Calculated properties

Compound	Space group	Case	Functional	Result	measured
RbLuO₂	No. 194	temperature: 300	Boltzmann equation in PET-MAD (on a structure that the potential relaxed and DFT didn't)	Λ50 at 300 K (phonon BTE, MLIP) 23.6 nm	-
C40 HfSn₂	-	wavelength: 633, thickness: 10	r2SCAN, for the best-conducting or the mean polarisation	lowest plasmon resonance energy (max-conductivity or avg. polarization) 14.94 eV	-
Ge₂As₂Te₅	No. 164	-	optB86b-vdW	ρ 6.26 g/cm3; decomposition energy (negative if stable) 7 meV/atom	density = 6.3 g/cm³ (trigonal, X-ray density)
Mg₂CdSb₂	No. 156	-	r2SCAN	ρ 5.09 g/cm3; decomposition energy (negative if stable) 20 meV/atom; crystal binding energy relative to isolated atoms 2.27 eV/atom	-
Ba₃Ti₃O₆(BO₃)₂	No. 157	start: r²SCAN	G₀W₀@r2SCAN	minimum direct band gap Eg (G0W0 on r2SCAN) 5.20 eV; smallest vertical gap minus band gap by single-shot GW on r2SCAN orbitals 0.54 eV	-
BaRu₂Sb₂	No. 139	-	r2SCAN+rVV10	atomic volume 24.1 A^3/atom	-
InBO2	R-3c	-	r2SCAN	electron density-of-states effective mass 4.58 m_e; m*e along the lightest axis 0.29 m_e; effective electron mass mn* in the direction of largest mass 2.27 m_e; splitting between the lowest and next conduction bands at the conduction band minimum 0.18 eV; hole density-of-states effective mass 2.21 m_e; minimum eigenvalue of the hole effective-mass tensor 0.62 m_e	-
ordered Rb₀.₅K₀.₅O	No. 189	-	r2SCAN	conduction-band effective mass 0.76 m_e	-
CaYAlO4	Cmcm	-	DD-r2SCANH with spin-orbit coupling	difference between the lowest direct and fundamental band gaps (E_dir − Eg) in DD-r2SCANH 0.00 eV	-
RuOs₃Si₄	No. 146	-	r2SCAN	ΔEf -0.45 eV/atom	-
LiPd3H4	Pm-3m	-	PBEsol	net magnetization 0.00 Bohr magnetons per atom	-
PaPt₄Ge₁₂	No. 204	-	r2SCAN	net magnetization 0.00 Bohr magnetons per atom	-
ScHf₃Ti₂C	No. 160	-	r2SCAN	ΔEf -0.29 eV/atom	-
α-zirconium nitride iodide	-	scheme: MBD-FI, parts: layers	HSE06 without dispersion (on r2SCAN+rVV10's structures)	E_exf (HSE06, no dispersion) -1.4 meV/Å^2	-
CsCaBr₃ (caesium calcium bromide)	No. 221	temperature: 300	PET-OMAD, anharmonic (SCPH) (on a structure that the potential relaxed and DFT didn't)	static frequency of the softest supercell mode at 300 K from SCPH with an MLIP -9 cm-1; lowest static phonon frequency among unit-cell-doubling modes at 300 K from SCPH using a machine-learning interatomic potential -9 cm-1; lowest static optical phonon frequency at Γ, if that mode is polar (SCPH, ML potential, 300 K) 37 cm-1; lattice anharmonicity σ from SCPH calculations at 300 K with a machine-learned force field 0.42; lowest temperature of dynamical stability from SCPH with an MLIP 420 K	-
chalcopyrite AGS	No. 122	-	r2SCAN	ρ 4.66 g/cm3; decomposition energy (negative if stable) -71 meV/atom; crystal binding energy relative to isolated atoms 3.54 eV/atom	density = 4.72 g/cm³ (chalcopyrite, X-ray)